Calculated properties

DFT-PBEsol predicts that SrNbIr in P4/nmm has a bulk modulus of 66 GPa.

EAM (force field) predicts that Mg2Au2Ag3 in C2/m, no. 12 has a bulk modulus of 84 GPa.